Calculated properties

Task: estimate the HSE06 (partly with r2SCAN force constants) + T-matrix result for Zn on Si's site in 4H-SiC (space group P63mc) (4H polytype, hexagonal (h) Si site, charge -2) (remark: not checked against measurements; the defect's scattering is probably a little low; a charged defect's resonance can depend on the cell's size; from a small supercell, whose images affect the defect strongly).
Answer: lowest resonant phonon-scattering frequency, sharp or broad, from the scattering phase shifts 5.4 THz

Task: estimate the HSE06 (partly with r2SCAN force constants) + T-matrix result for Sc(In) in InP (neutral) (remark: not checked against measurements).
Answer: lowest resonant phonon-scattering frequency, sharp or broad, from the scattering phase shifts 3.0 THz

Q: What does PBEsol (partly with r2SCAN force constants) + T-matrix give for Ta(i) in AlN (charge +5) (remark: not checked against measurements; the defect's scattering is probably a little low; a charged defect's resonance can depend on the cell's size)?
A: The lowest resonant phonon-scattering frequency, sharp or broad, from the scattering phase shifts is 2.5 THz.

Q: What does r2SCAN + T-matrix give for Cd(C) in cubic diamond (C) (charge -2) (remark: not checked against measurements)?
A: The lowest resonant phonon-scattering frequency, sharp or broad, from the scattering phase shifts is 5.9 THz.